First-principles data

PBE0-D3(BJ) predicts that the gas-phase reaction AlMe2(NMe2) → AlHMe2 + MeN=CH2 has a magnitude of the imaginary frequency at the transition state of 401 cm^-1, a r‡(C···H), breaking of 1.888 Å, a r‡(Al···N), breaking of 2.021 Å and a d_TS(Al-H), forming bond of 1.696 Å.
PBE0-D3(BJ) predicts that the gas-phase reaction cyclo[C(CH(CH3)2)CH2CH2CH(CH3)CH2CH] → cyclo[C(CH(CH3)2)CHCH2CH(CH3)CHCH] + H2 has an absolute value of the TS imaginary frequency of 1011 cm^-1, a shortest C-H distance in the transition state (breaking bond) of 1.635 Å, a longest C-H distance in the transition state (breaking bond) of 1.645 Å and a H–H distance at the transition state (forming bond) of 0.903 Å.
PBE0-D3(BJ) gives the gas-phase reaction MoOF4 + SiH4 → Mo(O)HF3 + SiH3F a magnitude of the imaginary frequency at the transition state of 284 cm^-1, a r‡(Si···H), breaking of 1.669 Å, a r‡(Mo···F), breaking of 2.097 Å, a d_TS(Mo-H), forming bond of 1.900 Å and a d_TS(F-Si), forming bond of 1.848 Å.
PBE0-D3(BJ) predicts that the gas-phase reaction GeCl4 + NH3 → GeCl3(NH2) + HCl has a magnitude of the imaginary frequency at the transition state of 175 cm^-1, a r‡(N···H), breaking of 1.144 Å, a r‡(Ge···Cl), breaking of 3.019 Å, a d_TS(Cl-H), forming bond of 1.705 Å and a d_TS(Ge-N), forming bond of 1.914 Å.